1. m-HfO2, Nb_Hf–v_O center, charge +2, spin 1/2, on the O site with 3 Hf at a mean 2.08 Å, about C1 symmetry, nucleus: O with 1 Nb at 2.02 Å and 3 Hf at 2.17 to 2.30 Å, 2.02 Å from the atom with the most spin: r2SCAN on HSE06 geometries (remark: in a test radical the isotropic part was over 25% off the all-electron value) a_iso(¹⁷O) -11.1 MHz, anisotropic ¹⁷O hyperfine coupling constant b (A∥ = a + 2b) -3.55 MHz
2. rutile (O2Ti), Mg_Ti–v_O center, charge -1, spin 1/2, about C1 symmetry, nucleus: O with 3 Ti at 1.88 to 2.05 Å, 2.05 Å from the atom with the most spin, mean of 2 alike: r2SCAN on HSE06 geometries (remark: in a test radical the isotropic part was over 25% off the all-electron value) a_iso(¹⁷O) 3.15 MHz, anisotropic ¹⁷O hyperfine coupling constant b (A∥ = a + 2b) -1.63 MHz
3. θ-Al2O3 (C2/m), N_O–N_O center, charge -1, spin 1/2, on the O site with 3 Al at a mean 1.79 Å and the O site with 3 Al at a mean 1.79 Å, about C2h symmetry, nucleus: O with 3 Al at 1.75 to 1.87 Å, 3.04 Å from the atom with the most spin, mean of 2 alike: r2SCAN on HSE06 geometries (remark: this charge is never the stable one; in a test radical the isotropic part was over 25% off the all-electron value) a_iso(¹⁷O) -3.19 MHz, anisotropic ¹⁷O hyperfine coupling constant b (A∥ = a + 2b) -1.81 MHz
4. monoclinic O2Zr (P21/c), Bi_Zr defect, charge 0, spin 1/2, about C1 symmetry, nucleus: O with 2 Zr at 2.07 to 2.09 Å and 1 Bi at 2.20 Å, 2.2 Å from the atom with the most spin: DD-PBE0 on HSE06 geometries (remark: this charge is never the stable one) a_iso(¹⁷O) -13.6 MHz, anisotropic ¹⁷O hyperfine coupling constant b (A∥ = a + 2b) -13.1 MHz, ¹⁷O quadrupole coupling constant -2.34 MHz, ∫(ρ↑ − ρ↓) dV over the atom's Voronoi cell 0.077 electrons
5. zircon-type O4SiZr, F_O–v_O center, charge -2, spin 1/2, about Cs symmetry, nucleus: O with 1 Si at 1.63 Å and 2 Zr at 2.06 to 2.34 Å, 2.34 Å from the atom with the most spin, mean of 2 alike: PBEsol on HSE06 geometries a_iso(¹⁷O) -0.71 MHz, anisotropic ¹⁷O hyperfine coupling constant b (A∥ = a + 2b) -2.18 MHz, ¹⁷O quadrupole coupling constant -2.99 MHz, ∫(ρ↑ − ρ↓) dV over the atom's Voronoi cell 0.019 electrons
6. ordered Hf0.5Zr0.5O2 (Pc), La_Zr–Sr_Hf center, polar orthorhombic phase, Hf and Zr in alternate (001) planes, charge 0, spin 1/2, about C1 symmetry, nucleus: O with 1 Zr at 2.03 Å, 1 Hf at 2.07 Å, 1 O at 2.26 Å and 1 La at 2.59 Å, 2.26 Å from the atom with the most spin: r2SCAN on HSE06 geometries (remark: the defect's images may have set the spin's place; in a test radical the isotropic part was over 25% off the all-electron value) a_iso(¹⁷O) -66.6 MHz, anisotropic ¹⁷O hyperfine coupling constant b (A∥ = a + 2b) -66.4 MHz
7. β-Ga2O3 (C2/m), Be on Ga's site next to Ti on Ga's site, charge +1, spin 1/2, on the Ga site with 4 O at a mean 1.84 Å and the Ga site with 6 O at a mean 2.00 Å, about Cs symmetry, nucleus: O with 1 Be at 1.59 Å and 2 Ga at 1.83 to 1.94 Å, 2.68 Å from the atom with the most spin, mean of 2 alike: DFT-HSE06 a_iso(¹⁷O) -3.16 MHz, anisotropic ¹⁷O hyperfine coupling constant b (A∥ = a + 2b) -4.43 MHz, ¹⁷O quadrupole coupling constant 5.53 MHz, EFG asymmetry parameter η 0.43, ∫(ρ↑ − ρ↓) dV over the atom's Voronoi cell 0.023 electrons, s-orbital spin population in the atom's PAW sphere 0.001 electrons
8. hafnon (HfO4Si), Ti_Hf–v_O center, charge -2, spin 1, about Cs symmetry, nucleus: O with 1 Si at 1.69 Å and 2 Hf at 2.14 to 2.22 Å, 3.97 Å from the atom with the most spin: r2SCAN on HSE06 geometries (remark: in a test radical the isotropic part was over 25% off the all-electron value) a_iso(¹⁷O) 4.29 MHz, anisotropic ¹⁷O hyperfine coupling constant b (A∥ = a + 2b) -0.23 MHz